Zr₃PdAu₂Al₃ (P6̄2m, no. 189)
functional: r²SCAN
Au-site V_zz: -16.6 ×10²¹ V/m²
EFG asymmetry parameter η at the Au site: 0.00
Au quadrupolar coupling constant C_Q (absolute value): 219 MHz
highest NQR transition frequency for Au: 110 MHz

monoclinic WO3 (P21/c), Nb on W's site, site 4e at 0.47 0.53 0.72, in the growth that favours it most
functional: r2SCAN with HSE06 band edges
ΔH_f (E_F = E_VBM + E_g/2): 1.20 eV

HfZr4Co5 (P4/mmm)
functional: r2SCAN+SOC
MCA constant: -0.11 MJ/m³
magnetocrystalline anisotropy energy: -0.022 meV per magnetic atom

Sr₂CaSe₃ (P3̄m1, no. 164), holes
functional: HSE06+SOC
peak τ-scaled power factor σS²/τ at 900 K: 26 ×10¹⁰ W/(m K² s)

Bi₄SnS₇ (P3̄m1, no. 164), holes
functional: HSE06+SOC
peak τ-scaled power factor σS²/τ at 300 K: 21 ×10¹⁰ W/(m K² s)
peak τ-scaled power factor σS²/τ at 600 K: 25 ×10¹⁰ W/(m K² s)
peak τ-scaled power factor σS²/τ at 900 K: 23 ×10¹⁰ W/(m K² s)

LaAuZn3 (Cmcm)
functional: r²SCAN
Au quadrupolar coupling constant C_Q (absolute value): 187 MHz
highest NQR transition frequency for Au: 96.1 MHz

MnTiV₂O₆ (P1, no. 1)
functional: r2SCAN+SOC
MCA constant: 0.048 MJ/m³
magnetocrystalline anisotropy energy: 0.010 meV per magnetic atom

IrAuB (Fddd, no. 70)
functional: r²SCAN
Ir-site V_zz: 5.32 ×10²¹ V/m²
EFG asymmetry parameter η at the Ir site: 0.33
Ir quadrupolar coupling constant C_Q (absolute value): 105 MHz
highest NQR transition frequency for Ir: 53.4 MHz
Au-site V_zz: 20.2 ×10²¹ V/m²
EFG asymmetry parameter η at the Au site: 0.61

Zr₃NiIr₂ZnGa₂ (Amm2, no. 38), 193Ir Mössbauer effect
functional: r²SCAN
nuclear quadrupole splitting of Ir: 5.91 mm/s
Ir-site V_zz: 38.3 ×10²¹ V/m²
EFG asymmetry parameter η at the Ir site: 0.01

Rb₅UO₆ (C2/m, no. 12)
functional: r²SCAN
m_h at 7° to the (001) plane normal: 6.2 m₀
m_h* along b: 10 m₀
effective mass of holes at 7° to the a-axis: 12 m₀

Ti₂VPt (P4/mmm, no. 123)
functional: r²SCAN
remark: With all its spins parallel, the crystal lies 43 meV per spin above this order in r2SCAN, which is far more than in the model. So its spins don't follow the model, and none of these values can be relied on
Curie–Weiss temperature: 18 K

NiCu₂Au (I4̄m2, no. 119), 197Au Mössbauer effect
functional: r²SCAN
nuclear quadrupole splitting of Au: -0.43 mm/s
Au-site V_zz: -4.08 ×10²¹ V/m²
EFG asymmetry parameter η at the Au site: 0.00